First-principles data

monoclinic Ge₂Sc₂Se₅ (space group Cm, #8), (010) surface, 8.2 Å thick film
functional: r²SCAN
electron affinity: 3.73 eV

tetragonal MoPdTa₂ (space group P4/mmm, #123), (110) surface, 4.6 Å thick film
functional: PBEsol+DMFT
largest lasting moment of a d shell in the paramagnet: 0.016 μB
largest instantaneous moment of a d shell: 1.726 μB
mass enhancement of the quasiparticles: 1.022

TiMnRhCo (space group F-43m), (110) surface, 4.2 Å film
functional: GGA-PBEsol
work function: 4.45 eV

trigonal Cr₄Mo₃V₂ (space group P3̄m1, #164), (101̄0) surface, 10.9 Å thick film
functional: r²SCAN
mean distance to the nearest neighbour: 2.451 Å
distance between the film's outermost nuclei: 9.568 Å
shortest distance between two atoms: 2.266 Å